bare rutile TiO2(110), ordered monolayer of the amine C12H27N (R-NH2 → RNH2*, R = dodecyl), 5.23 molecules per nm², 2 per cell | rev-vdW-DF2 (remark: this kind of calculation missed its lab check; sensitive to the slab's thickness; such changes were mostly too negative; not every molecule is bonded to the surface) | surface-dipole contribution to the work function change on coating (vacuum-level step, no band bending): -1.78 eV
uncoated TiN(100) substrate, ordered monolayer of the phosphonic acid C11H26NO3P (R-PO(OH)2 → RPO3H* + ½ H2, R = 11-aminoundecyl), 3.74 molecules per square nanometre, with 1 in the computational cell | optB88-vdW on rev-vdW-DF2 geometries (remark: this kind of calculation missed its lab check; such changes were mostly too negative; noisy by about 0.05 eV) | Φ_coated − Φ_uncoated: -0.14 eV
Rh(111) (clean surface), ordered monolayer of the alcohol C18H38O (R-OH → RO* + ½ H2, R = octadecyl), 4.02 molecules per square nanometre, with 1 in the computational cell | BEEF-vdW on rev-vdW-DF2 geometries (remark: this kind of calculation missed its lab check; such changes were mostly too negative) | Φ_coated − Φ_uncoated: -1.87 eV
bare WC(0001), ending in W, ordered monolayer of the carboxylic acid C5H10O2 (R-COOH → RCOO* + ½ H2, R = butyl), 3.9 molecules per square nanometre, with 2 in the computational cell | optB88-vdW on rev-vdW-DF2 geometries (remark: this kind of calculation missed its lab check; such changes were mostly too negative; noisy by about 0.05 eV; a carboxylate has bent over, and binds through its carbon too) | Φ_coated − Φ_uncoated: -1.19 eV
Ir(111) (clean surface), ordered monolayer of the alkyne C8H6 (R-C≡CH → RCC* + ½ H2, R = phenyl), 4.49 molecules per square nanometre, with 2 in the computational cell | BEEF-vdW on rev-vdW-DF2 geometries (remark: this kind of calculation missed its lab check; such changes were mostly too negative) | Φ_coated − Φ_uncoated: -2.32 eV
uncoated TiC(100) substrate, ordered monolayer of the carboxylic acid C7H6O2 (R-COOH → RCOO* + ½ H2, R = phenyl), 3.57 molecules per square nanometre, with 1 in the computational cell | rev-vdW-DF2 (remark: this kind of calculation missed its lab check; such changes were mostly too negative) | Φ_coated − Φ_uncoated: -0.77 eV
bare wurtzite ZnO(10-10), ordered monolayer of the carboxylic acid C3H6O2 (R-COOH → RCOO* + H*, R = ethyl, H* on a surface anion), 3.98 molecules per nm², 2 per cell | rev-vdW-DF2 (remark: this kind of calculation missed its lab check; such changes were mostly too negative) | surface-dipole contribution to the work function change on coating (vacuum-level step, no band bending): -0.66 eV
H-terminated diamond(111), with one H on each top C atom, ordered monolayer of the alkene C10H20 (C-H* + R-CH=CH2 → C-CH2CH2R*, R = octyl), 5.21 molecules per square nanometre, with 2 in the computational cell | BEEF-vdW on rev-vdW-DF2 geometries (remark: this kind of calculation missed its lab check; such changes were mostly too negative) | surface-dipole contribution to the work function change on coating (vacuum-level step, no band bending): -0.40 eV
Pt(111) (clean surface), ordered monolayer of the carboxylic acid C5H10O2 (R-COOH → RCOO* + ½ H2, R = butyl), 3.75 molecules per square nanometre, with 1 in the computational cell | BEEF-vdW on rev-vdW-DF2 geometries (remark: this kind of calculation missed its lab check; such changes were mostly too negative) | Φ_coated − Φ_uncoated: -1.44 eV